Simulation summary

At the r²SCAN level, Ti3WZn2 in P4/mmm shows a density of states within about 0.4 eV of the Fermi energy of 0.825 states/eV per atom.
At the r²SCAN level, PbGe2 in Cm shows a density of states within about 0.4 eV of the Fermi energy of 0.104 states/eV per atom.
According to r²SCAN+D3(BJ)-ATM+SOC, Sc6As3TeSe2 in C2/m has a density of states within about 0.4 eV of the Fermi energy of 0.428 states/eV per atom.
At the HSE level, Y6InBiCO in F-43m shows a density of states within about 0.4 eV of the Fermi energy of 0.524 states/eV per atom, a GH of 51.96 GPa, a Young's modulus (Voigt–Reuss–Hill average) of 128.9 GPa, a highest zone-center phonon frequency of the computed cell of 461.2 cm^-1, an excess enthalpy over a mechanical mixture of Fm-3m Y6InBiO2 and Fm-3m Y6InBiC2 of -26.72 meV/atom and a Poisson's ratio (Hill) of 0.240.
According to r²SCAN, ZrVSn in P4/nmm has a density of states within about 0.4 eV of the Fermi energy of 0.548 states/eV per atom.
According to GGA-PBEsol, Au4Al2Sn3BiSb2 in I-42m has a density of states within about 0.4 eV of the Fermi energy of 0.400 states/eV per atom.
According to r²SCAN, HfTaVC2 in C2 has a density of states within about 0.4 eV of the Fermi energy of 0.346 states/eV per atom, a highest zone-center phonon frequency of the computed cell of 822.7 cm^-1 and an excess enthalpy over a mechanical mixture of Immm HfV2C2 and Immm HfTa2C2 of 35.69 meV/atom.
At the r²SCAN+SOC level, Ta2NbV3Mn6 in Cmmm (ε_biax = +1% in the (010) plane) shows a density of states within about 0.4 eV of the Fermi energy of 0.363 states/eV per atom.
According to LDA, Zr3TiSe2Te6 in P2/m (under biaxial strain of +2% in the (001) plane, other dimensions fixed) has a density of states within about 0.4 eV of the Fermi energy of 0.400 states/eV per atom.
At the PBEsol+SOC level, Ba3CaFe2Se9 in P3m1 (remark: not the ground state) shows a density of states within about 0.4 eV of the Fermi energy of 0.708 states/eV per atom, a highest spin moment of any atom of 2.699 Bohr magnetons and a largest single-atom μ_orb (magnitude) of 0.112 Bohr magnetons.
At the HISS level, ZrScAg8 in P4/m shows a density of states within about 0.4 eV of the Fermi energy of 0.212 states/eV per atom and a highest zone-center phonon frequency of the computed cell of 211.0 cm^-1.
According to HSE, TaNb3V4Al4 in Pmm2 has a density of states within about 0.4 eV of the Fermi energy of 0.584 states/eV per atom.